Computed values

MoHgInF6 [P312, No. 149] | HSE06 (remark: doubtful: two programs disagree under PBEsol) | lowest zone-centre optic mode frequency (negative when imaginary) -111.1 1/cm
Sc2Te3 [C2/c, No. 15], at 2 GPa | PET-OMAD-S (machine-learned potential) | lowest zone-centre optic mode frequency (negative when imaginary) 39.03 1/cm
In2S2Se [Imm2, No. 44] | PET-OMAD-S (machine-learned potential) | lowest zone-centre optic mode frequency (negative when imaginary) 12.36 1/cm
FrBrCl [C2/m], at 4 GPa | r²SCAN | lowest zone-centre optic mode frequency (negative when imaginary) 21.00 1/cm | relative permittivity ε_r (electronic contribution, averaged over directions) 3.803 | orientationally averaged refractive index in the long-wavelength limit 1.950